| compound | symmetry | method | result |
|---|---|---|---|
| Y-Cu-Al compound Y4Cu3Al | No. 25 | r²SCAN | spontaneous magnetization 0.003 T; spin polarization at the Fermi level 5 % |
| Y6ZrO12 | R-3 | r²SCAN | spontaneous magnetization 0.089 T |
| Sr3Ru2O9 (strontium ruthenium oxide) | No. 2 | r²SCAN | spontaneous magnetization 0.12 T |
| TiVPt2 | P4/mmm | r²SCAN | spontaneous magnetization 0.14 T; spin polarization at the Fermi level 4 % |